rev-vdW-DF2 gives the CH2CH(CH2)O/Ir(211) adsorption system a nearest surface Ir distance from adsorbate C of 2.08 angstrom, a nearest surface Ir distance from adsorbate O of 1.93 angstrom, a longest C–H bond in the adsorbed species of 1.11 angstrom, a r(C–C) within the adsorbate of 1.53 angstrom and a d(C–O) in the adsorbate of 1.43 angstrom.